{"formula": "clean (100) surface of TiN", "case": "reaction SiMe3(NHSiMe3) → SiMe3* + NHSiMe3* (SiMe3(NHSiMe3) = hexamethyldisilazane), supercell area of 1.16 nm²", "xc": "r²SCAN+rVV10", "remark": "crowded by its periodic images", "QTAIM charge of the reacting Ti atom at the transition state [e]": 1.96, "QTAIM charge of the reacting Si atom at the transition state [e]": 2.14}